Task: estimate the HSE06 result for the (10-1) surface of SrSnSiS4 [P21/m] (ending in Sr over S, from the bulk band edges).
Answer: ionization energy 5.44 eV

Task: estimate the DD-RSH-CAM result for S on Zn's site in CdZnS2 [Pmc21] (remark: further charges may be stable).
Answer: double donor level (+2/+1) above Ev 0.65 eV, double donor level (+2/+1) below Ec 2.60 eV, donor level (+1/0) above Ev 0.90 eV, donor level (+1/0) below Ec 2.35 eV, transition level (0/-2) above Ev 2.15 eV and transition level (0/-2) below Ec 1.10 eV

Task: estimate the r²SCAN+rVV10 with HSE06 band edges result for a lithium self-interstitial (Liᵢ) in LiNbCl₆ [R3̄] (remark: further charges may be stable; The perfect crystal gains by a distortion that a defect or a carrier set off in another calculation, so it is probably unstable at 0 K, and these numbers are for the undistorted form).
Answer: zero-phonon line for hole capture in charge state 0 2.42 eV, relaxation energy for hole capture in charge state 0 0.56 eV, average phonon energy ⟨ħω⟩ for hole trapping at a defect of charge 0 41 meV, lower limit of the Huang-Rhys parameter for hole capture at q = 0 13.7, classical NMP hole-capture barrier (initial charge state 0) 1.55 eV and free-to-bound emission peak (radiative hole capture, initial q = 0) 1.86 eV

Task: estimate the r²SCAN with HSE06 band edges result for an indium self-interstitial (Inᵢ) in orthorhombic perovskite BiInO₃ [Pna2₁] (remark: further charges may be stable).
Answer: PL band width W(300 K) for hole capture by the +1 state 0.53 eV